* am-InGaZnO4, In atom (with a share of the trapped electrons; neighbours O at 2.09, 2.10, 2.23 and 2.37 Å; nearest metal In at 2.81 Å; 1.96 Å from the defect) at an O vacancy (charge 0; the missing O was bonded to 2 In and 1 Zn; nearest metals In at 1.7 Å, In at 2.0 Å, Zn at 2.6 Å, Ga at 3.4 Å and Ga at 3.7 Å): LAK ΔSCF on r2SCAN geometries (remark: not checked against measurements; a learned potential made the glass) core-electron binding energy shift ΔCEBE of In 3d from the In mean in the defect-free film -0.37 eV
* am-In2O3, In atom (neighbours O at 2.08, 2.13, 2.31, 2.40 and 2.61 Å; H at 1.81 Å; nearest metal In at 3.22 Å; 1.81 Å from the defect) at an O vacancy holding one H (charge +1; as H on metal; the missing O was bonded to 3 In; nearest metals In at 1.9 Å, In at 2.3 Å, In at 2.4 Å, In at 3.4 Å and In at 4.0 Å): r2SCAN ΔSCF (remark: not checked against measurements; a learned potential made the glass; without the cell's charged background, about 0.2 eV higher per unit of positive charge) core-electron binding energy shift ΔCEBE of In 3d from the In mean in the defect-free film 0.45 eV